formula, symmetry, system, functional, remark, result
NbSi2, P6422, "(10-11) surface, outer planes as cut: Si/Si/Si/Si at depths of 0.0/0.6/0.7/1.3 Å", RPBE//rev-vdW-DF2, not checked against measurements, surface energy per unit area (at mid-range chemical potentials) 1.9 J m⁻²
"antipolar Pbca phase of Hf0.5Zr0.5O2 with Al and Ta substituted on 12.5% and 12.5% of the cation sites, respectively", -, "fully relaxed, single Hf12Zr12Al4Ta4O64 SQS", DFT (LDA), not checked against measurements, shortest cell edge in the pseudocubic setting 4.902 Å; intermediate pseudo-cubic cell parameter 4.969 Å; longest cell edge in the pseudocubic setting 5.133 Å
the aqueous cleavage of the Si-N bond of Si(NHSiH3)3-NH2 (a cluster model of silicon nitride) by NH2O⁻, -, "3 further explicit waters, etchant at 1 mol/L, associative path", LC-ωPBE-D3(BJ)/SMD//B3LYP-D4, this method missed its lab check; the change with temperature is unreliable; a lower path may exist; ωB97M-V's Si-N barriers are far below those from measured etch rates, log10(k_Eyring/s⁻¹) per bond at 80 °C with 1 mol/L etchant 0.7
fcc Ir(111) / 7 atomic planes of Ta-terminated WC-type TaN(0001) / fcc Ir(111) junction, -, "bottom/middle/top, surface cell ratio 16:13:16, ε_max = 1.8%, in-plane rotation of close-packed rows between adjacent crystals 14° (lower interface), 14° (upper interface), twin-related leads", DFT-r2SCAN, this method missed its lab check; an idealized interface; it has moments that may be an artifact, adhesion energy per unit area at the upper Ir/TaN interface 6.02 J m⁻²
α-Al2O3, "R-3c, #167", "F_O–F_O complex, ground-state configuration in each charge state", DFT-HSE06, not checked against measurements, transition level ε(0/−2) measured from the VBM 7.74 eV; pressure coefficient of the (0/-2) transition level relative to the valence band maximum 14 meV/GPa; d[E_C − ε(0/-2)]/dP 38 meV/GPa
"ZrCp(NMe2)3 adsorbed on Si0.5Ge0.5(100)-(2×1), with one H on each dimer atom", -, "intact molecule, surface coverage 0.82 nm^-2", HSE06-D3//r²SCAN+rVV10, not checked against measurements; one random arrangement of the alloy, ΔE_ads (negative means binding) -0.85 eV
the aqueous cleavage of the Si-N bond of Si(OH)3-NHCH3 (a cluster model of SiCN) by F⁻, -, "3 further explicit waters, etchant at 1 mol/L, associative path", r²SCAN-D4/SMD//B3LYP-D4, this method missed its lab check; ωB97M-V's Si-N barriers are far below those from measured etch rates, Δ‡G at 25 °C (greatest increase from the reactants or any preceding local minimum) 35.3 kJ mol⁻¹; log10(k_Eyring/s⁻¹) per bond at 25 °C with 1 mol/L etchant 6.6
gas-phase reaction Sc(Me-amd)3 → Sc(CH3NC(CH2)NCH3)(Me-amd) + HMe-amd, -, "HMe-amd: N,N'-dimethylacetamidine, Me-amd: N,N'-dimethylacetamidinate", ωB97M-V//PBE0-D3(BJ), this method missed its lab check on main-group barriers; the saddle lies below the separated products, "transition-state enthalpy relative to reactants at 298 K, one step 173.1 kJ mol⁻¹"